| Crystal | Case | Functional | Remark | Result |
|---|---|---|---|---|
| bare TiSi$_{2}$(001) in the C54 phase | reaction MoCp2H2 → MoH(C5H5)2* + H* (MoCp2H2 = bis(cyclopentadienyl)dihydridomolybdenum), 1.57 nm² cell | optB88-vdW//r²SCAN+rVV10 | not checked against measurements; a structure isn't fully relaxed; the slab has a lower form | ΔE$_{rxn}$ (separated reactants → adsorbed products) -2.18 eV |
| the reaction Co(Me-amd)* → Co(CH3NC(CH3)NCH2)* + H* on Co/Si-terminated CoSi(100) | Me-amd: N,N'-dimethylacetamidinate | RPBE//rev-vdW-DF2 | this method puts whole depositions too far uphill | ΔE$_{rxn}$ (species adsorbed separately) 0.53 eV |